Simulation summary

Ba2AuN (R-3m), (11-20) surface, 14.0 Å film; WC; ionization energy: 2.16 eV
CdZn4Se2Te3 (R3m), (11-20) surface, 4.2 Å film; HISS; ionization energy: 6.39 eV
CaZn2Sb2 (10-11) (P-3m1), thickness t = 6.8 Å; DFT-LDA; ionization energy: 4.40 eV
Pb3Zn2S2Te3 (010) (Cm), thickness t = 6.1 Å; DFT (PBEsol); ionization energy: 4.91 eV